Calculated properties

| Formula | Case | Method | Remark | Result |
|---|---|---|---|---|
| α-cristobalite SiO2(101) surface with 4.9 single silanol groups per nm² | C atom (in C12H16HfN; bonded to 3 C and Hf; one of 2 alike) of the adsorbed product of the step O-Hf(MeCp)2(OMe)* + NH3 → O-Hf(MeCp)2(NH2)* + MeOH (earlier: Hf(MeCp)2Me(OMe) binds at O-H and loses Me as CH4), coverage 0.61 × 10¹⁴ cm⁻² | HSE06 ΔSCF on r2SCAN+rVV10 geometries | not checked against measurements; the product may have lower forms | core-level C 1s binding-energy shift (relative to C bonded to 3 C and Hf in gaseous Hf(MeCp)2Me(OMe)) 0.48 eV |
| hydroxylated monoclinic HfO2(-111), with 2.3 terminal OH and 2.3 bridging OH per nm² | C atom (in C10H24MoN3; bonded to 3 H and N; one of 2 alike) of the adsorbed product of the step O-H* + Mo(NtBu)2(NMe2)2 → O-Mo(NtBu)2(NMe2)* + HNMe2, coverage 0.76 per nm² | PBEsol ΔSCF on r2SCAN+rVV10 geometries | not checked against measurements; the product may have lower forms | core-level C 1s binding-energy shift (relative to C bonded to 3 H and N in gaseous Mo(NtBu)2(NMe2)2) -0.81 eV |
| clean Ru(0001) | C atom (in CH2O; bonded to 2 H and O, and to Ru of the surface) of the adsorbed product of the step OMe* → H2C=O* + H* (earlier: OMe is adsorbed alone), coverage 0.99 × 10¹⁴ cm⁻² | RPBE ΔSCF on r2SCAN+rVV10 geometries | not checked against measurements; the product may have lower forms | core-level C 1s binding-energy shift (relative to C bonded to 3 H and O in gaseous MeOH, after adding the adsorbate-free surface's work function) -3.23 eV |
| bare Si(100), with buckled dimers (p(2×2)) | C atom (in C4F6, which has no bond to the surface; bonded to 2 F and 2 C; one of 2 alike) of reacted octafluorocyclobutane (split into C4F6 (with no bond to the surface) and 2 × F (on Si)), coverage 0.85 per nm² | PBEsol ΔSCF on r2SCAN+rVV10 geometries | not checked against measurements; other products may be lower | core-level C 1s binding-energy shift (relative to C bonded to 2 F and 2 C in gaseous C4F8) -1.29 eV |
| clean Mo(110) | C atom (bonded to H, 2 C and Mo, and to 2 Mo of the surface) of intact adsorbed Mo(C6H6)2, coverage 0.89 × 10¹⁴ cm⁻² | r2SCAN ΔSCF on r2SCAN+rVV10 geometries | not checked against measurements; partly dissociated, with a bond stretched by over 18%; at best metastable, as a reacted form is lower | core-level C 1s binding-energy shift (relative to C bonded to H, 2 C and Mo in gaseous Mo(C6H6)2, after adding the adsorbate-free surface's work function) -0.40 eV; initial-state part of the C 1s shift (relative to C bonded to H, 2 C and Mo in gaseous Mo(C6H6)2, after adding the adsorbate-free surface's work function) 2.22 eV; final-state (screening) part of the C 1s shift (relative to C bonded to H, 2 C and Mo in gaseous Mo(C6H6)2, after adding the adsorbate-free surface's work function) -2.62 eV |